DFT results

With DFT-r2SCAN, we obtain for trigonal KIrIO6 (P312) a formation energy of -0.8 eV per atom.
With DFT-r2SCAN, we obtain for monoclinic Pd4BiAs (C2/c) a formation energy of -0.3 eV per atom.
Calculations on SrCuZn2F8 (Cmmm) with DFT-r2SCAN yield a formation energy of -2.7 eV per atom.
Calculations on tetragonal AuAsTe2 (P4/mmm) with r2SCAN+rVV10 yield a formation energy of 0.0 eV per atom.
With DFT-r2SCAN, we obtain for cubic Ce6Mg23C (Fm-3m) a formation energy of -0.1 eV per atom.
Calculations on triclinic C12H12Cl2N2O3 (P-1) with r2SCAN+rVV10 yield a formation energy of -0.2 eV per atom.
With r2SCAN+rVV10, we obtain for triclinic MnC6H2O4N2·2H2O (P-1) a formation energy of -0.8 eV per atom.
With DFT-r2SCAN, we obtain for orthorhombic Ce3Pt3In2Sn (Amm2) a formation energy of -1.1 eV per atom.
With DFT-r2SCAN, we obtain for monoclinic La3NiAg (C2/m) a formation energy of -0.2 eV per atom.
Calculations on monoclinic Ca4IrSn (C2/c) with DFT-r2SCAN yield a formation energy of -0.5 eV per atom.
Calculations on orthorhombic CaAu4Zn (Cmcm) with DFT-r2SCAN yield a formation energy of -0.4 eV per atom.
Calculations on orthorhombic BiMg2VO6 (Pnma) with DFT-r2SCAN yield a formation energy of -2.5 eV per atom.
With r2SCAN+rVV10, we obtain for trigonal Rb3TlAu6Se5 (P31m) a formation energy of -0.5 eV per atom.
With r2SCAN+rVV10, we obtain for monoclinic Na2AgSbCl8 (P2/m) a formation energy of -1.2 eV per atom.
With DFT-r2SCAN, we obtain for trigonal PbNiIO6 (P312) a formation energy of -0.8 eV per atom.
Calculations on Hf3Ti2Rh3 (P63/mcm) with DFT-r2SCAN yield a formation energy of -0.7 eV per atom.